Crystal	Case	Theory	Remark	Oxygen-17 quadrupolar coupling C_Q [MHz]
amorphous InGaZnO4 of low density (5.24 g/cm³)	O atom (bonded to 2 Ga and 1 Zn; 2.83 Å from the defect) at interstitial H (charge -1; as a hydroxyl; nearest metals Zn at 2.4 Å, Zn at 2.4 Å, Ga at 2.7 Å, In at 3.0 Å and Zn at 3.4 Å)	LAK on r2SCAN geometries	such values missed their lab check; a learned potential made the glass; metals trap two of the electrons, and in HSE06 such forms are almost never as stable as charge +1; includes a lasting rearrangement of the glass	4.76